Calculated properties

Q: What does r2SCAN give for tetragonal Zn2Fe (space group P4/mmm)?
A: The density is 6.53 g/cm³, the energy above competing phases is 171 meV/atom, the cohesive energy is 2.39 eV/atom and the states at Fermi level is 0.48 per eV per atom.

Task: estimate the r2SCAN+rVV10 result for triclinic Nb2Sr6O11 (space group P1).
Answer: density 4.92 g/cm³, energy above competing phases 70 meV/atom and cohesive energy 6.11 eV/atom

Task: estimate the r2SCAN result for chalcopyrite In0.5Ga0.5Sb.
Answer: density 5.58 g/cm³, energy above competing phases 7 meV/atom and cohesive energy 2.82 eV/atom

Q: What does r2SCAN give for tetragonal Al2YLa9N5 (space group P4/mmm)?
A: The density is 6.06 g/cm³, the cohesive energy is 5.23 eV/atom and the states at Fermi level is 0.474 per eV per atom.

Q: What does LDA give for cubic Be7Pd16Ti6 (space group Fm-3m)?
A: The density is 9.07 g/cm³, the energy above competing phases is 91 meV/atom and the states at Fermi level is 0.79 per eV per atom.

Q: What does r2SCAN give for orthorhombic MnNbSi (space group Pnma)?
A: The density is 6.89 g/cm³, the energy above competing phases is -72 meV/atom, the cohesive energy is 5.38 eV/atom and the states at Fermi level is 0.30 per eV per atom.

Q: What does r2SCAN+rVV10 give for tetragonal SnZnAg2S4 (space group I-4)?
A: The density is 4.85 g/cm³, the energy above competing phases is 8 meV/atom and the cohesive energy is 3.46 eV/atom.
Measurements on it find a density of 4.822 g/cm³ (pirquitasite, X-ray density, natural mineral).

Q: What does r2SCAN give for trigonal SrGeTeO6 (space group P312)?
A: The density is 5.24 g/cm³, the energy above competing phases is -58 meV/atom and the cohesive energy is 4.75 eV/atom.

Task: estimate the r2SCAN result for trigonal Pt6Zr3ScY6 (space group P312).
Answer: density 9.46 g/cm³, cohesive energy 6.02 eV/atom and states at Fermi level 1.062 per eV per atom

Task: estimate the r2SCAN+rVV10 result for trigonal Sn6Mg2Na4B9N9Se16 (space group P3m1).
Answer: density 4.56 g/cm³, energy above competing phases 35 meV/atom and cohesive energy 4.75 eV/atom

Q: What does r2SCAN give for Co2NiGe6 (space group Immm)?
A: The density is 7.65 g/cm³, the energy above competing phases is 42 meV/atom, the cohesive energy is 4.22 eV/atom and the states at Fermi level is 0.26 per eV per atom.

Q: What does r2SCAN+rVV10 give for monoclinic WTa2Ti3O14 (space group P21/m)?
A: The density is 6.16 g/cm³, the energy above competing phases is 35 meV/atom and the cohesive energy is 7.03 eV/atom.